Computed values

r²SCAN with HSE06 band edges run on clinopyroxene magnesium metagermanate [#15], H_i, in the growth that favours it most finished: formation energy with Fermi level at valence band top (charge +1) = -2.07 eV, formation energy with Fermi level at valence band top (charge -1) = 5.91 eV
r²SCAN+rVV10 with HSE06 band edges run on InGa2As3 [#9], Tm_In, in the growth that favours it most finished: formation energy with Fermi level at valence band top (charge 0) = 2.06 eV